## CaLu<sub>2</sub>O<sub>4</sub> [#62], cobalt interstitial defect
the study of a defect (r2SCAN, against HSE06's band edges) results
defect formation energy at mid-gap under the most favorable growth conditions: 3.81 eV
ΔE<sub>f</sub> of the interstitial (E<sub>F</sub> at mid-gap, μ of the pure element): 3.81 eV

## Nd<sub>5</sub>AgTe<sub>4</sub> [#71], neutral tellurium-site vacancy
r2SCAN+rVV10 results
remark: 4f moments left out
change in net magnetic moment per vacancy: 0.00 Bohr magnetons

## BeZnSi<sub>2</sub>P<sub>4</sub> [#82], sulfur substitutional on phosphorus
a hydrogen-like model (on r2SCAN's band mass) results
remark: a hydrogen-like estimate
HSE06 donor charge transition level below the conduction band minimum: 0.05 eV
deepest defect energy level above the VBM or below the CBM, whichever is closer (DFT-HSE06): 0.05 eV

## TlYTe<sub>4</sub> [#125], start: HSE06
G₀W₀@HSE06 results
lowest direct HSE06+G0W0 bandgap: 1.87 eV
minimum direct gap minus fundamental gap (G0W0 on HSE06): 1.05 eV